InGaSb2N4 (space group P3m1) by PET-OMAD-S (machine-learned potential) → elastic stiffness constant C11 93.58 GPa, elastic stiffness constant C12 76.63 GPa, elastic stiffness constant C13 21.93 GPa, elastic stiffness constant C33 59.30 GPa, elastic stiffness constant C44 -26.88 GPa
SnC (space group P6_3mc) by PBE → density 6.601 g/cm^3, nearest-neighbor distance averaged over all atoms 2.201 Å, lattice parameter a 3.595 Å, length of lattice vector c 17.63 Å, ⟨d⟩ from the Sn site to its 4 NNs 2.202 Å